Simulation summary

Q: What does r²SCAN give for a nanosheet of BiP₂V₃C₆ (remark: doubtful: it includes the strain energy of another functional's geometry)?
A: The mixing enthalpy ΔH_mix with respect to BiVC₂ and PVC₂ in the same 2D structure is -93.19 meV/atom.